compound, symmetry, system, functional, remark, valence band maximum below the vacuum level [eV]
BN, P-6m2, "two-dimensional crystal, 2 layers", LDA, doubtful, 6.14
scheelite WCaO4, -, "(001) slab, 5.8 Å film", SCAN, -, 7.91
Ga2AlLi2As, P3m1, "(11-20) slab, 4.3 Å film", PBEsol, -, 3.62
AlSe, C2/m, "two-dimensional crystal, 4 layers", rev-vdW-DF2, -, 5.12
GaInPAs, P3m1, "(11-20) slab, 4.1 Å film", PW91, -, 5.46
In3P2As, Imm2, "(010) slab, 18.9 Å film", PBEsol, -, 5.03
AlBNAs, Cm, "(010) slab, 6.6 Å film", PBEsol, "doubtful: the cells may differ in a second way, such as a distortion that only some of them made, so their differences needn't come from the stated change", 5.01
CoLiF4, P21/c, "(010) slab, 7.2 Å film", r2SCAN+rVV10, not the ground state, 8.22
SiSn, P63/mmc, "(0001) slab, 6.9 Å film, hydrogen-capped", PBEsol, -, 4.67
ZrHfO4, Pmmn, "(100) slab, 3.6 Å film", PBE, -, 6.35
MoWSe2Te2, Cm, "two-dimensional crystal, 2 layers", rev-vdW-DF2, -, 5.09
Al2PSb, P3m1, "(11-20) slab, 10.2 Å film", PBEsol, -, 4.98